Computed values

Task: estimate the transition-state theory on optB88-vdW//r²SCAN+rVV10 result for MoCl5 adsorbed on a full inhibitor layer of benzaldehyde (bound by benzaldehyde → C7H5O* + ½ H2; 2.0 per nm²), less one molecule per cell, on bare W(110) surface (1.48 nm² cell, gas at 10 Pa) (remark: not checked against measurements; with estimated vibrations).
Answer: common logarithm of the fraction of sites occupied by the intact molecule at equilibrium at 400 °C, disregarding reactions 0.0

Task: estimate the transition-state theory on ωB97M-V//r²SCAN+rVV10 result for pentanenitrile adsorbed on amorphous SiO2 with 4.1 OH per nm² (1.45 nm² cell, gas at 10 Pa) (remark: not checked against measurements; one patch of a glass that a learned potential made; the slab has a lower form).
Answer: common logarithm of the fraction of sites occupied by the intact molecule at equilibrium at 250 °C, disregarding reactions -2.8

Task: estimate the transition-state theory on rev-vdW-DF2//r²SCAN+rVV10 result for trichloro(cyclopentadienyl)hafnium adsorbed on a full inhibitor layer of acetic acid (bound by AcOH + NH2* → C2H3O2* + NH3; 4.3 per nm²) on amorphous Si₃N₄ film surface with NH₂ and NH site densities of 4.3 and 4.3 nm⁻², respectively (1.16 nm² cell, gas at 10 Pa) (remark: not checked against measurements; one patch of a glass that a learned potential made; the slab has a lower form; with estimated vibrations).
Answer: common logarithm of the fraction of sites occupied by the intact molecule at equilibrium at 250 °C, disregarding reactions -9.9

Task: estimate the transition-state theory on r²SCAN+rVV10 result for MoO2Cl2 adsorbed on a full inhibitor layer of 1-hexyne (bound by BuCCH → C6H9* + ½ H2; 5.6 per nm²) on clean TiN(100) surface (1.78 nm² cell, gas at 10 Pa) (remark: not checked against measurements; with estimated vibrations).
Answer: common logarithm of the fraction of sites occupied by the intact molecule at equilibrium at 400 °C, disregarding reactions -9.4

Q: What does transition-state theory on optB88-vdW//r²SCAN+rVV10 give for H2 adsorbed on a full inhibitor layer of ethanol (bound by EtOH → C2H5O* + ½ H2; 5.9 per nm²) on bare Mo(110) surface (1.54 nm² cell, gas at 10 Pa) (remark: r2SCAN+rVV10 missed its lab check on layers' densities and losses; the reference surface relaxed to a lower form)?
A: The common logarithm of the fraction of sites occupied by the intact molecule at equilibrium at 250 °C, disregarding reactions is -6.6.

Task: estimate the transition-state theory on r²SCAN+rVV10 result for (dimethylamino)trimethylsilane adsorbed on bare Ru(0001) (1.01 nm² cell, gas at 10 Pa).
Answer: common logarithm of the fraction of sites occupied by the intact molecule at equilibrium at 250 °C, disregarding reactions -0.8

Task: estimate the transition-state theory on HSE06-D3(BJ)//r²SCAN+rVV10 result for bis(tert-butylimido)bis(dimethylamido)molybdenum adsorbed on a-Al₂O₃ (7.2 OH/nm²) (2.22 nm² cell, gas at 10 Pa) (remark: not checked against measurements; includes a surface proton's move; one patch of a glass that a learned potential made; the slab has a lower form).
Answer: common logarithm of the fraction of sites occupied by the intact molecule at equilibrium at 250 °C, disregarding reactions -4.2

Task: estimate the transition-state theory on rev-vdW-DF2//r²SCAN+rVV10 result for (cyclopentadienyl)tris(dimethylamido)hafnium adsorbed on a full inhibitor layer of acetylacetone (enol) (bound by Hacac → C5H7O2* + ½ H2; 2.7 per nm²) on bare Cu(111) surface (1.48 nm² cell, gas at 10 Pa) (remark: not checked against measurements; the inhibitors move aside, over an unknown barrier; with estimated vibrations).
Answer: common logarithm of the fraction of sites occupied by the intact molecule at equilibrium at 250 °C, disregarding reactions -10.2

Task: estimate the transition-state theory on optB88-vdW//r²SCAN+rVV10 result for tricarbonyl(trimethylenemethane)ruthenium adsorbed on a full inhibitor layer of butylphosphonic acid (bound by BuPO3H2 + OH* → PC4H10O3* + H2O; 3.4 per nm²), less one molecule per cell, on a-TiO₂ (4.1 OH/nm²) (1.46 nm² cell, gas at 10 Pa) (remark: not checked against measurements; a better pose may have been missed; one patch of a glass that a learned potential made; the reference layer relaxed to a lower form; with estimated vibrations).
Answer: common logarithm of the fraction of sites occupied by the intact molecule at equilibrium at 250 °C, disregarding reactions -7.7

Q: What does transition-state theory on r²SCAN+rVV10 give for tricarbonyl(trimethylenemethane)ruthenium adsorbed on a full inhibitor layer of butylphosphonic acid (bound by BuPO3H2 + OH* → PC4H10O3* + H2O; 4.5 per nm²), less one molecule per cell, on hydroxylated m-ZrO₂(1̄11) with 4.5 × 10¹⁴ bridging OH/cm² (1.33 nm² cell, gas at 10 Pa) (remark: not checked against measurements; the reference layer relaxed to a lower form; with estimated vibrations)?
A: The common logarithm of the fraction of sites occupied by the intact molecule at equilibrium at 250 °C, disregarding reactions is -8.8.

Task: estimate the transition-state theory on ωB97M-V//r²SCAN+rVV10 result for HfCl4 adsorbed on a full inhibitor layer of 2,2,6,6-tetramethyl-3,5-heptanedione (enol) (bound by Hthd + OH* → C11H19O2* + H2O; 1.7 per nm²) on amorphous HfO2 with 6.7 OH per nm² (1.19 nm² cell, gas at 10 Pa) (remark: not checked against measurements; one patch of a glass that a learned potential made; with estimated vibrations).
Answer: common logarithm of the fraction of sites occupied by the intact molecule at equilibrium at 250 °C, disregarding reactions -8.2

Task: estimate the transition-state theory on r²SCAN+rVV10 result for butanethiol adsorbed on Ge(100)-(2×1):H with one H per dimer atom (1.28 nm² cell, gas at 10 Pa) (remark: not checked against measurements).
Answer: common logarithm of the fraction of sites occupied by the intact molecule at equilibrium at 250 °C, disregarding reactions -9.5